Computed values

(1 0 0)-oriented antiperovskite AuK3O surface, top layer KAu, then K2O and, on the other side, top layer K2O, then KAu / r2SCAN+rVV10 / mean E_surf: 0.33 J/m² / mean surface stress (fxx + fyy)/2 (tension positive): 0.3 N/m
tetragonal KSn2Br5 (potassium tin bromide) (I4/mcm, no. 140), (0 0 1) surface, top layer half a layer of Sn2Br, then 2 Br, from the bulk band edges / r2SCAN+rVV10 / conduction band minimum below the vacuum level: 3.58 eV
(1 0 -1)-oriented monoclinic AsBi3Se3 surface (P2_1/m, no. 11), top layer half a layer of Bi, then Se, half a layer of As, half a layer of Bi and Bi, from the bulk band edges / r2SCAN+rVV10 / conduction band minimum below the vacuum level: 3.76 eV
tetragonal CuCdF4 (copper cadmium fluoride) (I4/mcm, no. 140), (1 0 0) surface, top layer 2 F, then CuCd / r2SCAN / site-projected magnetic moment of the outermost Cu atoms: 0.75 Bohr magnetons
NbNiGe (Pnma), (100) surface, ending in Nb over Ni / r2SCAN / γ_surf: 2.59 J/m²
orthorhombic Tb2Ni2Zn intermetallic (Immm, no. 71), (0 1 1) surface, top layer half a layer of Zn, then Ni / r2SCAN / work function φ: 3.62 eV
α-BeCl2 (Ibam), Mg on Be's site, in the growth that favours it most / r2SCAN+rVV10 with HSE06 band edges / formation energy with the Fermi level at midgap: 0.76 eV
Bi2Fe3AlO9 (Pbam, no. 55), random alloy / r2SCAN+U / mean nearest-neighbor Fe–O bond distance: 1.96 Å / mean nearest-neighbor Al–O bond distance: 1.86 Å
Cu2GeTe1.467S1.533 (Imm2, no. 44), random alloy / r2SCAN+rVV10 / cell volume per atom: 21.9 Å3/atom
hexagonal CrN (chromium nitride) (P-6m2, no. 187), neutral N monovacancy, at the N-rich extreme / r2SCAN / unrelaxed formation energy E_f: 1.58 eV / net magnetic moment change Δμ: 0.1 Bohr magnetons
Cu2InO4 (I41/a), (211) surface, ending in Cu over O, from the bulk band edges / HSE06 / conduction band minimum below the vacuum level: 4.89 eV
tetragonal GeLi2S4Sr (I-42m, no. 121), S monovacancy, growth conditions most conducive to defect formation / r2SCAN with HSE06 band edges (remark: further charges may be stable) / defect formation energy at the valence band maximum (q = +2): -0.62 eV / defect formation energy at the valence band maximum (q = +1): 0.28 eV / defect formation energy at the valence band maximum (q = 0): 1.40 eV